Computed values

lautite (CuAsS), (010)-oriented surface, 5.7 Å film by DFT (PBE) => E$_{vac}$ − E$_{VBM}$ 4.94 eV
monoclinic zirconium tin sulfide (ZrSn$_2$S$_6$) (C2/m), free-standing 2D crystal, 1 layer by r2SCAN+D3(BJ) => E$_{vac}$ − E$_{VBM}$ 6.96 eV
zircon-type ZrSiO$_4$, (110)-oriented surface, 4.6 Å film by DFT (PBE) => E$_{vac}$ − E$_{VBM}$ 7.78 eV
HfO2 (Pca21), (100) surface, 7.8 Å film by DFT (PBE) => E$_{vac}$ − E$_{VBM}$ 7.27 eV
orthorhombic sodium bismuth sulfide (Fdd2), (100)-oriented surface, 9.9 Å film by PBE+D3(BJ) (remark: doubtful) => E$_{vac}$ − E$_{VBM}$ 4.79 eV
sinoite (disilicon dinitride oxide), (110)-oriented surface, 18.9 Å film by SCAN => E$_{vac}$ − E$_{VBM}$ 6.95 eV
quartz-type germanium dioxide, (0001)-oriented surface, 9.5 Å film by DFT (PBEsol) => E$_{vac}$ − E$_{VBM}$ 8.24 eV
orthorhombic AgBiSCl$_2$ (Cmcm), (100)-oriented surface, 6.0 Å film by PBE0@PBE => E$_{vac}$ − E$_{VBM}$ 7.34 eV
CdZnSe2 (P3m1), (11-20) surface, 4.1 Å film by PW91 => E$_{vac}$ − E$_{VBM}$ 5.99 eV
delafossite LaCuO$_2$ (R$\bar{3}$m), (11$\bar{2}$0)-oriented surface, 3.9 Å film by HSE06 hybrid DFT => E$_{vac}$ − E$_{VBM}$ 5.12 eV
rubidium calcium hydride (Rb$_2$CaH$_4$), (001) slab, about 15 Å thick, with Cl for the outermost H by HSE06 hybrid DFT => E$_{vac}$ − E$_{VBM}$ 5.90 eV
B1 lead selenide, (001)-oriented surface, 9.4 Å film by DFT (PBE) => E$_{vac}$ − E$_{VBM}$ 4.53 eV
wurtzite indium nitride (P6$_3$mc), (10$\bar{1}$0)-oriented surface, 12.2 Å film by r2SCAN+D3(BJ) => E$_{vac}$ − E$_{VBM}$ 5.22 eV
SnGeSeTe (R3m), (11-20) surface, 6.3 Å film by DFT (PBE) => E$_{vac}$ − E$_{VBM}$ 4.79 eV
cubic magnesium stannide, (111)-oriented surface, 7.8 Å film by optB88-vdW => E$_{vac}$ − E$_{VBM}$ 3.21 eV
LuCuNI (P3m1), (11-20) surface, 7.4 Å film by DFT (PBEsol) => E$_{vac}$ − E$_{VBM}$ 4.03 eV
cubic HfNF (F$\bar{4}$3m), (110)-oriented surface, 9.1 Å film by DFT (PBEsol) => E$_{vac}$ − E$_{VBM}$ 5.04 eV
trigonal In$_3$P$_2$As (P3m1), (11$\bar{2}$0)-oriented surface, 6.4 Å film by r2SCAN meta-GGA => E$_{vac}$ − E$_{VBM}$ 5.32 eV
trigonal Al$_6$As$_5$P (P31m), (10$\bar{1}$0)-oriented surface, 6.0 Å film by HSE06 hybrid DFT => E$_{vac}$ − E$_{VBM}$ 5.96 eV
CdZnSSe (R3m), (11-20) surface, 4.0 Å film by r2SCAN meta-GGA => E$_{vac}$ − E$_{VBM}$ 6.20 eV
tetragonal gamma-lithium aluminate, (001)-oriented surface, 9.4 Å film by HSE06 hybrid DFT => E$_{vac}$ − E$_{VBM}$ 7.49 eV
wurtzite cadmium telluride (P6$_3$mc), (10$\bar{1}$0)-oriented surface, 8.1 Å film by DFT (PBE) => E$_{vac}$ − E$_{VBM}$ 5.33 eV [measured: CdTe (F-43m): ionisation energy 5.78 eV]
orthorhombic vanadium pentoxide (Pmmn), free-standing 2D crystal, 2 layers by PBE+D3(BJ) => E$_{vac}$ − E$_{VBM}$ 8.77 eV
arsenic triiodide, Cd atom occupying an As lattice site (Cd$_{\mathrm{As}}$) in a sheet, 1 in 8 by HSE06 hybrid DFT => E$_{vac}$ − E$_{VBM}$ 6.61 eV